First-principles data

- V14PdIr (space group No. 221): mBEEF energy of mixing from V7Ir and V7Pd in the Im-3m structure -10.46 meV/atom